Calculated properties

Calculations on Co₂CsSbBr₈ in R3̄, no. 148 with hybrid DFT (HSE06) yield a theoretical direct gap Eg^dir of 3.32 eV and a bandgap calculated with spin–orbit coupling (SOC) of 3.16 eV.